Calculated properties

Formula & Space group & System & Theory & Remark & Result & measured \\
\hline
BaLa$_{2}$Th(BO$_{3}$)$_{4}$ & P$\bar{1}$, triclinic & temperature: 300 & r2SCAN meta-GGA & - & lattice thermal conductivity in r2SCAN at 300 K in the best direction 1.24 W/(m K); mean lattice thermal conductivity with one isotope of each element at 300 K by the Boltzmann equation in r2SCAN 1.11 W/(m K); share of the heat-carrying phonons' scattering that is by four-phonon collisions at 300 K by the Boltzmann equation in r2SCAN 21.6 %; free path beyond which half of the heat is carried at 300 K by the Boltzmann equation in r2SCAN 7.4 nm; lattice thermal conductivity along a at 300 K by the Boltzmann equation in r2SCAN 1.21 W/(m K); lattice thermal conductivity along b at 300 K by the Boltzmann equation in r2SCAN 1.02 W/(m K) & - \\
ordered Mg$_{0.25}$Cd$_{0.75}$ & Pm$\bar{3}$m, cubic & - & r2SCAN meta-GGA & - & calculated band gap 0.00 eV & Mg0.25Cd0.75 (DO_19, P63/mmc): band gap 0 eV (a metal, no gap) \\
ordered Mg$_{0.5}$Zn$_{0.5}$SiN$_{2}$ & P2$_{1}$, monoclinic & temperature: 300, grain: 20, mass of: Zn, mass: 24.3 & Boltzmann equation in r2SCAN, with Zn's mass set to 24.3 & - & mean lattice thermal conductivity in grains of 20 nm at 300 K by the Boltzmann equation in r2SCAN, with one element's mass changed 9.49 W/(m K) & - \\
Sc3SiN2 & P63/mmc & - & r2SCAN, from the Fermi surface & - & mean plasma frequency 3.58 eV & - \\
gadolinium disilicate & P2$_{1}$/c, monoclinic & temperature: 300 & Boltzmann equation in PET-OMat, on a structure that the potential relaxed and DFT didn't & - & mean lattice thermal conductivity at 300 K by the Boltzmann equation in a learned potential 4.04 W/(m K); lattice thermal conductivity in its best direction at 300 K by the Boltzmann equation in a learned potential 4.97 W/(m K); lattice thermal conductivity in its worst direction at 300 K by the Boltzmann equation in a learned potential 3.32 W/(m K); ratio of the best direction's lattice thermal conductivity to the worst's at 300 K by the Boltzmann equation in a learned potential 1.50; mean lattice thermal conductivity with one isotope of each element at 300 K by the Boltzmann equation in a learned potential 4.07 W/(m K); mean width of the phonons, as a share of their frequency, at 300 K by the Boltzmann equation in a learned potential 2.16 % & - \\
CuPd$_{2}$Ir$_{3}$O$_{6}$(10$\bar{1}$1) & P$\bar{3}$m1, trigonal & - & r2SCAN meta-GGA & - & work function 5.65 eV & - \\
Na$_{2}$Mg$_{3}$Te$_{4}$ & Pm, monoclinic & - & r2SCAN meta-GGA & - & formation energy -1.05 eV/atom & - \\
LuPd2Ag2 & Cmmm & - & r2SCAN meta-GGA & - & formation energy -0.59 eV/atom & - \\
P$_{4}$Se$_{4}$ & I$\bar{4}$2m, tetragonal & - & rev-vdW-DF2 & - & volume 24.6 Å³/atom & - \\
SbSi$_{3}$Te$_{6}$ & R$\bar{3}$, rhombohedral & - & HSE06+D3 & - & calculated least direct gap 1.42 eV; density 5.34 g/cm³; energy above competing phases 16 meV/atom & - \\
TiCo$_{2}$Be & Fm$\bar{3}$m, cubic & - & r2SCAN meta-GGA & - & bulk modulus 209 GPa & - \\
calcium dioxide & Pa$\bar{3}$, cubic & - & r2SCAN+rVV10 & - & volume 13.1 Å³/atom & - \\
In2SiSe & I-42d & - & HSE06 hybrid DFT & - & formation energy -0.23 eV/atom & - \\
K$_{6}$MgCl$_{8}$ & Fm$\bar{3}$m, cubic & - & DD-RSH-CAM & - & calculated band gap 9.00 eV & - \\
LuBiB15C11N15H26Te3 & P1 & - & HSE06 hybrid DFT & - & calculated least direct gap 1.79 eV & - \\
PbPoO$_{3}$ & Pna2$_{1}$, orthorhombic & - & HSE06 hybrid DFT & - & calculated band gap 3.24 eV & - \\
Pd$_{3}$BH & R3c, rhombohedral & - & r2SCAN meta-GGA & - & magnetic moment 0.00 μB/atom & - \\
pyrochlore TlTaO$_{3}$(110) & - & - & r2SCAN meta-GGA & may be polar & surface energy 1.33 J/m2 & - \\
Rh$_{3}$IrS$_{6}$ & P$\bar{1}$, triclinic & - & r2SCAN+rVV10 & - & volume 15.6 Å³/atom & - \\
stannite Cu$_{2}$CdSiTe$_{4}$ & I$\bar{4}$2m, tetragonal & temperature: 600, bands: hse06, carriers: holes, doping: 19 & AMSET without the carriers' screening of phonons (r2SCAN's bands fitted to HSE06's, with spin-orbit coupling) & - & Seebeck coefficient with 10¹⁹ holes per cm³ at 600 K by AMSET 356 μV/K; peak power factor with holes at 600 K by AMSET 25.5 μW/(cm K²); peak power factor with holes at 600 K by AMSET along the best axis 25.9 μW/(cm K²); ratio of the best axis's peak power factor with holes at 600 K by AMSET to the worst axis's at that doping 1.0; peak figure of merit with holes at 600 K for an assumed lattice 0.88 & - \\
In$_{8}$GaPb$_{2}$ & C2/m, monoclinic & - & r2SCAN meta-GGA & - & formation energy 0.03 eV/atom & - \\
CdV$_{4}$O$_{11}$ & Cmcm, orthorhombic & temperature: 300 & HSE06 hybrid DFT & - & lattice thermal conductivity along c at 300 K by the Boltzmann equation in HSE06 1.48 W/(m K) & - \\
CsCN3 & P-1 & - & HSEsol & - & calculated band gap 4.98 eV & - \\
ordered ScGa$_{0.5}$Al$_{2.5}$ & I4/mmm, tetragonal & - & r2SCAN meta-GGA & - & shear modulus 77 GPa; Young's modulus 181 GPa & - \\
ErNbRuOs(110) & F$\bar{4}$3m, cubic & - & r2SCAN meta-GGA & - & work function 3.94 eV & - \\
Tl$_{2}$AgAl$_{3}$Si$_{3}$O$_{12}$ & Cc, monoclinic & temperature: 300 & Boltzmann equation in PET-MAD, on a structure that the potential relaxed and DFT didn't & - & share of the lattice thermal conductivity that is tunnelling between modes at 300 K by the Boltzmann equation in a learned potential 45.61 %; share of the heat-carrying phonons' scattering that is by four-phonon collisions at 300 K by the Boltzmann equation in a learned potential 14.8 %; free path beyond which half of the heat is carried at 300 K by the Boltzmann equation in a learned potential 5.8 nm; lattice thermal conductivity along a at 300 K by the Boltzmann equation in a learned potential 0.98 W/(m K); lattice thermal conductivity along b at 300 K by the Boltzmann equation in a learned potential 0.99 W/(m K); lattice thermal conductivity along c at 300 K by the Boltzmann equation in a learned potential 1.16 W/(m K) & - \\
Ba2Si3O8 & P21 & - & r2SCAN meta-GGA & - & density 3.96 g/cm³; energy above competing phases 0 meV/atom; cohesive energy 6.34 eV/atom & Ba2Si3O8 (orthorhombic): density 3.93 g/cm³ \\
ScAl$_{2}$MoO$_{6}$ & R$\bar{3}$m, rhombohedral & - & r2SCAN+U & - & largest atomic moment 1.78 μB; magnetisation 0.00 T; lead of parallel spins over the best other order -99 meV per magnetic atom & - \\
zirconium orthogermanate & I4$_{1}$/a, tetragonal & - & r2SCAN+rVV10 & - & formation energy -2.88 eV/atom & - \\
Li3UF6 & #63 & compare: mixture & LDA against the same mixture relaxed again & - & energy in LDA above the mixture of its competing phases 49 meV per atom & - \\
orthorhombic perovskite sodium magnesium hydride & - & - & HSE06+D3 & - & calculated least direct gap 5.45 eV; density 1.60 g/cm³ & - \\
In2BiTe & P4/mmm & spin-orbit: if heavy & the Boltzmann equation for a metal (r2SCAN, scaled by Ziman's formula, with PBEsol's spin-orbit correction) & - & phonon-limited resistivity at 77 K by Ziman's formula in r2SCAN, with any correction for spin-orbit coupling 7.52 μΩ cm & - \\